DFT results

r²SCAN gives Sn<sub>3</sub>La<sub>5</sub>Sr in No. 193 a field gradient Vzz (Sr) of 3.54 ×10²¹ V/m², a field gradient's asymmetry (Sr) of 0.00, a quadrupole coupling size (Sr) of 26.1 MHz, a highest NQR line (Sr) of 4.35 MHz, a field gradient Vzz (Sn) of 3.24 ×10²¹ V/m² and a field gradient's asymmetry (Sn) of 0.45. r²SCAN predicts that Ni<sub>2</sub>BaSbAs in No. 129 has a field gradient Vzz (Ba) of -1.17 ×10²¹ V/m², a field gradient's asymmetry (Ba) of 0.00, a quadrupole coupling size (Ba) of 6.65 MHz, a highest NQR line (Ba) of 3.33 MHz, a field gradient Vzz (Sb) of 7.87 ×10²¹ V/m² and a field gradient's asymmetry (Sb) of 0.00. r²SCAN+rVV10 predicts that K2NaCdCl5 in Cmc21 has a field gradient Vzz (Na) of -1.24 ×10²¹ V/m², a field gradient's asymmetry (Na) of 0.66, a quadrupole coupling size (Na) of 3.12 MHz, a highest NQR line (Na) of 1.67 MHz, a field gradient Vzz (Cd) of -5.22 ×10²¹ V/m² and a field gradient's asymmetry (Cd) of 0.85. r²SCAN predicts that GdScS3 in Pnma has a field gradient Vzz (Gd) of -13.8 ×10²¹ V/m², a field gradient's asymmetry (Gd) of 0.57, a quadrupole coupling size (Gd) of 422 MHz, a highest NQR line (Gd) of 222 MHz, a field gradient Vzz (Sc) of 1.27 ×10²¹ V/m² and a field gradient's asymmetry (Sc) of 0.94. r²SCAN gives AlBa<sub>3</sub>O<sub>4</sub>F in No. 62 a field gradient Vzz (Al) of -1.17 ×10²¹ V/m², a field gradient's asymmetry (Al) of 0.31, a quadrupole coupling size (Al) of 4.14 MHz, a highest NQR line (Al) of 1.22 MHz, a field gradient Vzz (F) of -1.14 ×10²¹ V/m² and a field gradient's asymmetry (F) of 0.99. r²SCAN predicts that GaMgSc<sub>2</sub>N in No. 123 has a field gradient Vzz (Sc) of -7.84 ×10²¹ V/m², a field gradient's asymmetry (Sc) of 0.18, a quadrupole coupling size (Sc) of 41.7 MHz, a highest NQR line (Sc) of 8.91 MHz, a field gradient Vzz (Mg) of -3.04 ×10²¹ V/m² and a field gradient's asymmetry (Mg) of 0.00. r²SCAN+rVV10 gives PuTh<sub>3</sub>Cs<sub>4</sub>S<sub>8</sub> in No. 166 a field gradient Vzz (Th) of 12.8 ×10²¹ V/m², a field gradient's asymmetry (Th) of 0.26, a quadrupole coupling size (Th) of 963 MHz and a highest NQR line (Th) of 285 MHz. r²SCAN gives LaIrAl4Si2 in P4/mmm a field gradient Vzz (La) of 5.76 ×10²¹ V/m², a field gradient's asymmetry (La) of 0.00, a quadrupole coupling size (La) of 28.7 MHz, a highest NQR line (La) of 6.15 MHz, a field gradient Vzz (Al) of 3.56 ×10²¹ V/m² and a field gradient's asymmetry (Al) of 0.91. r²SCAN predicts that Cu<sub>2</sub>Sr<sub>3</sub>Si<sub>2</sub> in No. 12 has a field gradient Vzz (Cu) of 8.61 ×10²¹ V/m², a field gradient's asymmetry (Cu) of 0.46, a quadrupole coupling size (Cu) of 45.8 MHz, a highest NQR line (Cu) of 23.7 MHz, a field gradient Vzz (Si) of 2.29 ×10²¹ V/m² and a field gradient's asymmetry (Si) of 0.21. r²SCAN gives SnCs<sub>2</sub>Te<sub>3</sub>O<sub>12</sub> in No. 166 a field gradient Vzz (Te) of -17.4 ×10²¹ V/m² and a field gradient's asymmetry (Te) of 0.29. r²SCAN+rVV10 gives GeVTe<sub>3</sub> in No. 148 a field gradient Vzz (Ge) of -6.34 ×10²¹ V/m², a field gradient's asymmetry (Ge) of 0.34, a quadrupole coupling size (Ge) of 30.1 MHz, a highest NQR line (Ge) of 4.96 MHz, a field gradient Vzz (V) of -4.62 ×10²¹ V/m² and a field gradient's asymmetry (V) of 0.86. r²SCAN+U+rVV10 predicts that CoU<sub>2</sub>F<sub>10</sub>·8H<sub>2</sub>O in No. 14 has a field gradient Vzz (Co) of 10.5 ×10²¹ V/m², a field gradient's asymmetry (Co) of 0.31, a quadrupole coupling size (Co) of 107 MHz and a highest NQR line (Co) of 22.6 MHz. r²SCAN gives SnAuCa<sub>2</sub> in No. 38 a field gradient Vzz (Sn) of 20.7 ×10²¹ V/m² and a field gradient's asymmetry (Sn) of 0.32. r²SCAN predicts that RbGe in No. 142 has a field gradient Vzz (Ge) of -2.62 ×10²¹ V/m², a field gradient's asymmetry (Ge) of 0.66, a quadrupole coupling size (Ge) of 12.4 MHz and a highest NQR line (Ge) of 2.00 MHz. r²SCAN+rVV10 predicts that CdRbSbS<sub>3</sub> in No. 11 has a field gradient Vzz (Rb) of -2.49 ×10²¹ V/m², a field gradient's asymmetry (Rb) of 0.01, a quadrupole coupling size (Rb) of 8.05 MHz, a highest NQR line (Rb) of 4.02 MHz, a field gradient Vzz (Cd) of 5.30 ×10²¹ V/m² and a field gradient's asymmetry (Cd) of 0.15. r²SCAN predicts that GaIn<sub>2</sub>Rh<sub>2</sub> in No. 71 has a field gradient Vzz (Rh) of -7.33 ×10²¹ V/m², a field gradient's asymmetry (Rh) of 0.49, a field gradient Vzz (In) of -6.87 ×10²¹ V/m², a field gradient's asymmetry (In) of 0.80, a quadrupole coupling size (In) of 128 MHz and a highest NQR line (In) of 20.2 MHz.